r2SCAN+D3(BJ)-ATM predicts that a sheet of Ca2HgBr6 in C2/m (2 layers) has an ionization potential of 7.46 eV.
MGGAC gives a two-dimensional structure of S5TeZr3 in P31m, #157 (3-layer stack) an ionization potential of 6.64 eV.
r²SCAN predicts that the (001) surface of TaTi2O6 in P42/mnm (17.9 Å film) has an ionization potential of 3.83 eV.
HISS gives Br4I2K2Te(001) surface in C2/m, #12 (slab thickness = 12.9 Å) an ionization potential of 6.64 eV.